Relaxed structures from a DFT study of interstitial O at the Sb core of the 30° Shockley partial in GaSb (F-43m)

They can include metastable forms and reference structures, such as a clean host or a free molecule. Learned potentials proposed many of the starting structures, and made any amorphous part.

The defect in the dipole's cell (Ga288OSb288), relaxed in r2SCAN:
577
Lattice="23.1983 -21.2788 1.0439 21.9976 21.2788 -0.9209 0 0 17.3492" pbc="T T T"
Sb 13.521 10.176 -0.372
Ga 13.518 7.499 -0.31
Ga 31.08 11.068 -0.322
Sb 18.617 6.637 -0.185
Sb 26.139 6.621 -0.162
Ga 21.127 7.507 -0.156
Ga 28.633 7.503 -0.223
Sb 21.091 10.16 -0.174
Sb 28.599 10.154 -0.233
Ga 23.596 11.034 -0.174
Ga 16.048 11.052 -0.238
Sb 16.069 13.716 -0.214
Ga 26.08 14.563 -0.182
Sb 23.719 3.081 -0.067
Ga 18.682 3.984 -0.108
Ga 26.211 3.969 -0.1
Sb 23.584 13.687 -0.142
Ga 18.593 14.592 -0.144
Sb 26.087 17.211 -0.112
Sb 18.652 17.25 -0.06
Ga 21.173 18.146 -0.038
Sb 21.343 -0.452 0.083
Ga 23.833 0.427 0.062
Ga 16.454 0.455 0.072
Ga 21.499 -3.104 0.203
Sb 14.002 -0.461 0.164
Ga 14.032 -3.126 0.305
Ga 29.068 -3.102 0.276
Sb 34.225 -3.887 0.441
Sb 31.692 -7.525 0.453
Ga 11.61 -6.814 0.498
Ga 34.208 -6.575 0.548
Sb 11.624 -4.198 0.506
Sb 9.081 -7.579 0.621
Ga 6.58 -3.217 0.695
Sb 6.525 -0.557 0.683
Ga 36.77 -3.039 0.93
Ga 4.119 0.425 0.987
Sb 44.583 -0.466 1.168
Ga 42.112 0.444 1.24
Sb 4.49 3.044 1.293
Sb 36.93 -0.392 1.403
Ga 7.097 3.607 1.373
Ga 37.319 4.058 1.622
Sb 7.251 6.374 1.62
Sb 37.358 6.697 1.656
Ga 9.724 7.453 1.736
Sb 34.835 3.22 1.825
Ga 32.367 7.567 1.795
Sb 32.346 10.206 1.818
Ga 12.255 11.081 1.771
Sb 10.306 -0.601 1.933
Sb 12.355 3.085 1.896
Sb 29.894 6.634 1.935
Sb 14.83 6.65 1.885
Sb 17.323 10.181 1.944
Ga 27.348 11.038 1.943
Ga 14.873 3.991 1.976
Ga 29.954 3.978 2.007
Sb 22.386 6.624 2.022
Ga 17.348 7.523 1.969
Ga 24.887 7.503 2.008
Sb 24.85 10.157 1.992
Ga 19.838 11.053 1.993
Sb 19.843 13.71 2.028
Sb 27.334 13.69 1.97
Ga 22.352 14.59 2.04
Sb 32.519 -0.441 2.135
Sb 19.955 3.093 2.082
Sb 27.471 3.084 2.071
Ga 22.456 3.97 2.088
Sb 22.393 17.245 2.124
Ga 24.899 18.132 2.1
Sb 25.137 -0.461 2.22
Ga 27.627 0.43 2.175
Sb 17.61 -0.444 2.298
Ga 20.1 0.443 2.252
Ga 12.697 0.469 2.269
Sb 20.265 -18.17 2.384
Ga 22.77 -17.272 2.354
Sb 22.837 -14.617 2.437
Sb 22.773 -3.991 2.379
Ga 17.754 -3.098 2.401
Ga 25.277 -3.114 2.386
Ga 17.853 -13.706 2.496
Ga 25.351 -13.74 2.456
Sb 17.856 -11.057 2.521
Sb 25.378 -11.08 2.487
Ga 20.355 -10.177 2.479
Ga 27.899 -10.214 2.543
Sb 27.886 -7.55 2.509
Sb 20.332 -7.524 2.461
Ga 15.315 -6.652 2.534
Ga 22.834 -6.645 2.45
Sb 15.271 -3.997 2.48
Sb 30.355 -3.988 2.488
Ga 32.863 -3.058 2.536
Ga 30.397 -6.649 2.59
Ga 10.31 -3.199 2.582
O 7.934 2.376 2.613
Sb 32.939 -11.135 2.712
Ga 12.853 -10.216 2.656
Sb 12.837 -7.574 2.686
Ga 7.898 0.442 2.667
Ga 34.808 0.706 2.66
Sb 35.474 -7.514 2.751
Ga 7.826 -6.704 2.803
Sb 7.83 -4.056 2.841
Ga 38.008 -6.658 2.987
Sb 38.061 -3.995 3.071
Ga 40.61 -3.129 3.163
Sb 3.038 -0.481 3.208
Ga 0.571 0.447 3.269
Sb 40.882 -0.473 3.395
Ga 38.418 0.395 3.499
Sb 38.541 3.086 3.732
Ga 36.116 7.563 3.844
Sb 11.074 6.671 3.937
Ga 11.138 4.028 4.044
Ga 33.63 4.172 3.985
Sb 33.595 6.779 3.976
Ga 13.581 7.561 4.036
Sb 13.551 10.223 3.971
Ga 31.098 11.063 4.01
Ga 28.643 7.518 4.109
Sb 28.605 10.169 4.102
Ga 16.069 11.089 4.102
Sb 16.073 13.748 4.129
Sb 16.165 3.103 4.187
Sb 31.214 3.089 4.159
Ga 18.68 3.978 4.23
Ga 26.214 3.968 4.235
Sb 18.614 6.635 4.156
Sb 26.151 6.624 4.173
Ga 21.125 7.511 4.184
Sb 21.098 10.168 4.164
Ga 23.605 11.052 4.164
Sb 23.611 13.71 4.195
Ga 18.596 14.608 4.2
Ga 26.115 14.598 4.159
Sb 26.165 17.258 4.231
Ga 31.279 0.406 4.314
Sb 23.724 3.084 4.265
Sb 18.641 17.263 4.293
Ga 21.159 18.155 4.309
Sb 21.398 -0.451 4.405
Sb 28.81 -0.461 4.399
Ga 23.885 0.432 4.381
Ga 16.288 0.455 4.431
Sb 24.002 -18.17 4.518
Ga 26.526 -17.275 4.543
Ga 21.513 -3.104 4.537
Sb 13.781 -0.462 4.535
Sb 8.908 2.695 4.455
Ga 19.024 -17.272 4.571
Sb 19.088 -14.614 4.645
Sb 26.607 -14.619 4.626
Ga 21.588 -13.727 4.614
Sb 21.604 -11.069 4.645
Ga 24.112 -10.191 4.648
Sb 24.094 -7.535 4.628
Ga 19.079 -6.643 4.631
Sb 19.021 -3.99 4.565
Sb 26.549 -4.008 4.577
Ga 14.001 -3.112 4.638
Ga 29.053 -3.106 4.618
Ga 29.147 -13.775 4.704
Sb 29.175 -11.099 4.717
Ga 16.609 -10.177 4.7
Sb 16.585 -7.528 4.687
Ga 26.607 -6.665 4.659
Sb 14.124 -11.082 4.79
Ga 31.691 -10.19 4.848
Sb 31.702 -7.511 4.784
Ga 11.543 -6.63 4.827
Sb 11.506 -3.954 4.824
Sb 34.246 -3.883 4.773
Ga 34.221 -6.569 4.879
Sb 9.073 -7.565 4.956
Ga 6.661 -3.082 5.04
Sb 6.915 -0.393 5.083
Ga 36.815 -3.08 5.246
Ga 34.898 0.701 5.173
Ga 4.411 0.471 5.317
Sb 44.506 -0.456 5.542
Ga 42.028 0.449 5.627
Sb 4.645 3.131 5.637
Sb 37.181 -0.461 5.686
Ga 7.17 4.112 5.802
Ga 37.347 4.062 5.916
Sb 7.206 6.734 5.882
Sb 37.369 6.7 5.989
Sb 34.878 3.199 6.074
Ga 9.76 7.534 6.064
Ga 12.273 11.118 6.111
Sb 14.839 6.646 6.235
Ga 32.36 7.579 6.177
Sb 32.344 10.216 6.174
Sb 12.43 3.08 6.267
Ga 29.945 3.983 6.305
Sb 29.888 6.639 6.273
Ga 17.353 7.526 6.313
Ga 24.89 7.504 6.34
Sb 17.328 10.185 6.279
Sb 24.852 10.158 6.328
Ga 27.35 11.037 6.283
Ga 19.844 11.056 6.331
Sb 27.334 13.689 6.315
Sb 32.749 -0.381 6.415
Sb 19.962 3.094 6.417
Sb 27.464 3.084 6.411
Ga 14.932 3.984 6.357
Ga 22.462 3.97 6.424
Sb 22.391 6.625 6.358
Sb 19.855 13.713 6.36
Ga 22.364 14.6 6.372
Sb 22.415 17.257 6.449
Ga 24.92 18.165 6.414
Ga 20.127 0.443 6.546
Sb 25.101 -0.465 6.585
Sb 17.644 -0.45 6.562
Ga 27.578 0.43 6.557
Sb 20.248 -18.165 6.726
Ga 22.757 -17.267 6.696
Sb 22.771 -3.993 6.721
Ga 17.756 -3.103 6.721
Ga 25.273 -3.117 6.725
Sb 22.834 -14.611 6.776
Ga 17.86 -13.703 6.828
Ga 25.348 -13.724 6.793
Sb 25.377 -11.067 6.822
Ga 20.358 -10.176 6.819
Sb 20.331 -7.523 6.804
Sb 27.896 -7.536 6.842
Ga 22.833 -6.647 6.791
Sb 15.273 -4.004 6.793
Sb 30.379 -3.963 6.817
Ga 12.595 0.455 6.761
Sb 17.859 -11.054 6.86
Ga 27.901 -10.202 6.874
Sb 12.837 -7.569 6.94
Ga 15.322 -6.657 6.856
Ga 30.411 -6.629 6.922
Ga 32.892 -3.017 6.857
Ga 12.852 -10.212 6.953
Sb 32.961 -11.073 7.053
Sb 35.48 -7.486 7.095
Ga 7.819 -6.692 7.14
Ga 10.309 -3.229 7.11
Sb 7.812 -4.044 7.204
Ga 38.01 -6.639 7.341
Sb 38.047 -3.978 7.441
Ga 7.951 0.529 7.416
Ga 40.589 -3.11 7.515
Sb 3.102 -0.441 7.458
Ga 0.627 0.463 7.55
Sb 10.301 -0.631 7.707
Sb 40.763 -0.447 7.791
Ga 38.277 0.487 7.939
Sb 8.418 3.12 7.986
Sb 38.511 3.146 8.085
Ga 36.114 7.57 8.176
Ga 11.013 3.909 8.324
Ga 33.644 4.009 8.295
Sb 11.008 6.595 8.271
Sb 33.632 6.666 8.298
Sb 13.531 10.192 8.305
Ga 31.079 11.077 8.345
Ga 13.531 7.516 8.368
Ga 28.634 7.503 8.45
Sb 28.6 10.156 8.44
Ga 16.056 11.062 8.437
Sb 16.221 3.095 8.544
Sb 31.18 3.118 8.484
Sb 18.629 6.644 8.495
Sb 26.14 6.621 8.513
Ga 21.136 7.516 8.522
Sb 21.1 10.171 8.503
Ga 23.605 11.049 8.502
Sb 16.077 13.725 8.461
Sb 23.6 13.706 8.534
Ga 18.6 14.6 8.53
Ga 26.098 14.593 8.495
Ga 31.406 0.475 8.557
Sb 23.72 3.079 8.607
Ga 18.714 3.991 8.578
Ga 26.211 3.968 8.574
Sb 26.123 17.249 8.567
Sb 18.659 17.257 8.615
Ga 21.181 18.156 8.636
Sb 28.915 -0.451 8.696
Ga 23.836 0.424 8.736
Ga 16.477 0.452 8.745
Sb 24.025 -18.157 8.838
Ga 26.551 -17.255 8.846
Sb 14.03 -0.474 8.821
Sb 21.345 -0.454 8.755
Ga 19.019 -17.265 8.916
Sb 19.005 -3.988 8.903
Sb 26.56 -3.997 8.912
Ga 21.501 -3.106 8.876
Ga 29.069 -3.101 8.949
Sb 19.083 -14.607 8.986
Sb 26.612 -14.599 8.96
Ga 21.586 -13.723 8.953
Sb 21.608 -11.067 8.984
Ga 16.598 -10.181 9.037
Ga 24.116 -10.186 8.989
Sb 16.57 -7.529 9.026
Sb 24.102 -7.529 8.966
Ga 26.615 -6.655 8.995
Ga 19.066 -6.642 8.969
Ga 14.041 -3.136 8.973
Ga 29.126 -13.696 9.08
Sb 14.1 -11.059 9.123
Sb 29.163 -11.042 9.08
Sb 31.697 -7.493 9.128
Sb 34.228 -3.872 9.116
Ga 31.691 -10.166 9.191
Ga 11.611 -6.814 9.159
Ga 34.215 -6.556 9.223
Sb 11.627 -4.199 9.155
Sb 9.079 -7.567 9.283
Ga 6.608 -3.118 9.405
Sb 6.652 -0.438 9.524
Ga 36.773 -3.031 9.605
Ga 4.217 0.485 9.699
Sb 44.591 -0.456 9.84
Ga 42.117 0.45 9.914
Sb 4.573 3.124 9.984
Sb 36.926 -0.386 10.075
Ga 7.123 4.003 10.128
Sb 7.191 6.661 10.204
Ga 37.317 4.062 10.295
Sb 37.358 6.701 10.331
Ga 9.731 7.508 10.397
Ga 12.265 11.103 10.445
Sb 12.385 3.051 10.544
Sb 34.833 3.224 10.499
Ga 32.367 7.566 10.464
Sb 32.347 10.205 10.483
Sb 10.366 -0.662 10.636
Sb 14.829 6.641 10.56
Sb 29.895 6.632 10.608
Ga 17.346 7.521 10.646
Sb 17.321 10.18 10.619
Ga 27.349 11.036 10.617
Sb 27.337 13.687 10.642
Sb 27.471 3.083 10.746
Ga 14.89 3.982 10.654
Ga 29.954 3.976 10.681
Sb 22.389 6.623 10.699
Ga 24.889 7.503 10.683
Sb 24.852 10.156 10.667
Ga 19.837 11.054 10.668
Sb 19.844 13.712 10.702
Ga 22.354 14.595 10.714
Sb 32.517 -0.436 10.811
Sb 19.969 3.091 10.766
Ga 22.467 3.97 10.767
Sb 22.399 17.251 10.797
Ga 24.906 18.146 10.765
Sb 25.137 -0.466 10.897
Ga 12.739 0.437 10.931
Ga 20.109 0.44 10.928
Ga 27.627 0.428 10.85
Ga 22.772 -17.265 11.021
Sb 17.622 -0.45 10.973
Sb 20.266 -18.164 11.055
Sb 22.838 -14.61 11.112
Ga 25.349 -13.726 11.132
Sb 20.333 -7.523 11.137
Ga 22.837 -6.647 11.127
Sb 22.774 -3.993 11.055
Ga 17.76 -3.104 11.074
Ga 25.28 -3.121 11.064
Ga 17.854 -13.703 11.171
Sb 17.857 -11.054 11.196
Sb 25.374 -11.068 11.164
Ga 20.358 -10.176 11.155
Ga 27.884 -10.176 11.233
Sb 27.88 -7.522 11.194
Ga 15.319 -6.658 11.206
Sb 15.277 -4.005 11.15
Sb 30.355 -3.979 11.165
Ga 32.864 -3.052 11.213
Ga 12.854 -10.217 11.325
Sb 12.838 -7.575 11.35
Ga 30.397 -6.637 11.27
Ga 10.336 -3.251 11.26
Ga 34.805 0.711 11.335
Sb 32.951 -11.091 11.386
Sb 35.481 -7.498 11.426
Ga 7.83 -6.714 11.474
Sb 7.843 -4.072 11.515
Ga 8.101 0.456 11.594
Ga 38.013 -6.65 11.662
Sb 38.062 -3.989 11.745
Ga 40.609 -3.125 11.835
Sb 3.043 -0.464 11.864
Ga 0.57 0.454 11.944
Sb 40.875 -0.47 12.061
Ga 38.412 0.399 12.169
Sb 8.448 3.049 12.239
Sb 38.538 3.09 12.405
Ga 36.115 7.566 12.519
Ga 11.013 3.885 12.631
Sb 11.006 6.575 12.595
Sb 33.594 6.783 12.649
Sb 13.523 10.18 12.642
Ga 33.629 4.175 12.66
Ga 13.527 7.501 12.701
Ga 31.101 11.047 12.679
Sb 31.214 3.09 12.835
Sb 18.61 6.63 12.831
Sb 26.152 6.62 12.847
Ga 28.644 7.514 12.783
Sb 21.093 10.162 12.838
Sb 28.605 10.164 12.775
Ga 23.6 11.044 12.838
Ga 16.045 11.061 12.775
Sb 16.059 13.727 12.802
Ga 26.108 14.583 12.829
Sb 16.167 3.091 12.862
Sb 23.729 3.081 12.945
Ga 18.681 3.974 12.908
Ga 26.217 3.966 12.912
Ga 21.122 7.506 12.858
Sb 23.604 13.701 12.868
Ga 18.583 14.594 12.873
Sb 26.152 17.24 12.899
Ga 31.277 0.408 12.992
Sb 18.63 17.252 12.964
Ga 21.147 18.145 12.977
Sb 21.399 -0.454 13.085
Sb 28.808 -0.46 13.076
Ga 16.3 0.444 13.107
Ga 23.887 0.429 13.058
Sb 23.996 -18.164 13.186
Ga 19.02 -17.268 13.241
Ga 26.518 -17.267 13.202
Sb 19.021 -3.991 13.243
Ga 21.514 -3.106 13.214
Sb 13.798 -0.478 13.211
Sb 19.089 -14.611 13.321
Sb 26.601 -14.611 13.305
Ga 21.591 -13.724 13.291
Sb 21.605 -11.068 13.324
Ga 24.114 -10.19 13.331
Sb 24.094 -7.534 13.31
Ga 19.079 -6.644 13.307
Sb 26.549 -4.01 13.263
Ga 14.014 -3.126 13.313
Ga 29.052 -3.105 13.298
Ga 29.122 -13.726 13.404
Sb 29.164 -11.065 13.411
Ga 16.608 -10.176 13.376
Sb 16.584 -7.527 13.365
Ga 26.608 -6.669 13.357
Sb 34.247 -3.881 13.45
Sb 14.121 -11.078 13.465
Ga 31.69 -10.181 13.528
Sb 31.701 -7.505 13.463
Ga 11.552 -6.653 13.503
Sb 11.525 -3.984 13.504
Sb 9.08 -7.586 13.621
Ga 34.221 -6.566 13.556
Ga 6.663 -3.163 13.73
Sb 6.898 -0.498 13.788
Ga 34.897 0.702 13.848
Ga 36.815 -3.079 13.921
Ga 4.402 0.438 13.984
Sb 44.48 -0.464 14.198
Ga 42.01 0.449 14.294
Sb 4.59 3.092 14.304
Sb 37.181 -0.46 14.36
Ga 7.13 3.966 14.375
Sb 7.201 6.622 14.522
Ga 37.347 4.063 14.592
Sb 34.877 3.201 14.749
Sb 37.367 6.701 14.664
Ga 9.732 7.489 14.725
Ga 12.259 11.095 14.782
Sb 12.335 3.027 14.893
Sb 14.809 6.618 14.901
Sb 29.888 6.639 14.949
Ga 32.36 7.578 14.854
Sb 32.345 10.214 14.851
Ga 14.861 3.953 14.994
Ga 29.946 3.984 14.982
Sb 22.388 6.62 15.031
Ga 17.33 7.505 14.982
Ga 24.888 7.497 15.014
Sb 24.847 10.149 15.001
Sb 17.312 10.166 14.952
Ga 19.83 11.041 15.003
Ga 27.345 11.024 14.956
Sb 19.84 13.698 15.033
Sb 27.327 13.671 14.987
Ga 22.349 14.582 15.044
Sb 32.749 -0.382 15.091
Sb 19.958 3.09 15.094
Sb 27.466 3.085 15.088
Ga 22.459 3.967 15.1
Sb 22.393 17.238 15.119
Ga 24.897 18.132 15.079
Sb 17.641 -0.451 15.247
Ga 20.125 0.441 15.225
Ga 27.578 0.431 15.235
Sb 25.101 -0.463 15.264
Sb 20.239 -18.166 15.397
Ga 22.745 -17.267 15.362
Sb 22.77 -3.993 15.4
Ga 17.757 -3.103 15.4
Ga 25.272 -3.114 15.405
Ga 12.579 0.419 15.427
Sb 22.836 -14.613 15.455
Ga 17.859 -13.703 15.503
Ga 25.354 -13.73 15.478
Sb 17.858 -11.053 15.537
Sb 25.38 -11.074 15.507
Ga 20.356 -10.176 15.497
Sb 27.9 -7.559 15.541
Sb 20.329 -7.523 15.482
Ga 15.321 -6.656 15.536
Ga 22.831 -6.647 15.47
Sb 15.273 -4.002 15.478
Sb 30.378 -3.968 15.496
Ga 32.891 -3.019 15.534
Ga 12.852 -10.213 15.633
Ga 27.912 -10.234 15.595
Sb 12.837 -7.571 15.626
Ga 30.409 -6.636 15.605
Sb 32.948 -11.108 15.721
Sb 35.473 -7.505 15.768
Ga 7.825 -6.751 15.812
Ga 10.316 -3.285 15.787
Sb 7.826 -4.119 15.874
Ga 38.002 -6.651 16.014
Ga 7.956 0.438 16.04
Sb 38.041 -3.987 16.114
Sb 3.038 -0.478 16.093
Ga 40.584 -3.116 16.189
Ga 0.58 0.449 16.207
Sb 10.299 -0.695 16.372
Sb 40.759 -0.452 16.464
Sb 8.425 3.025 16.515
Ga 38.274 0.484 16.614
Sb 38.511 3.143 16.76
Sb 10.992 6.572 16.937
Ga 36.113 7.569 16.854
Ga 10.996 3.888 16.985
Ga 33.646 4.01 16.972
Sb 33.631 6.667 16.976
Ga 31.407 0.475 17.233
Sb 16.177 3.094 17.199
Sb 31.181 3.118 17.16
Sb 28.916 -0.452 17.372
Sb 23.99 -18.175 17.507
Ga 26.508 -17.284 17.51
Ga 19.019 -17.268 17.592
Sb 26.618 -14.636 17.643
Ga 21.585 -13.726 17.63
Sb 24.102 -7.532 17.643
Ga 19.063 -6.64 17.646
Sb 19.003 -3.986 17.582
Sb 26.56 -3.998 17.59
Sb 19.082 -14.61 17.662
Sb 21.607 -11.069 17.66
Ga 16.596 -10.181 17.714
Ga 24.115 -10.189 17.668
Sb 16.568 -7.528 17.705
Ga 26.614 -6.657 17.676
Ga 29.187 -13.882 17.81
Sb 29.187 -11.174 17.778
Sb 14.099 -11.06 17.802
Ga 31.684 -10.208 17.869
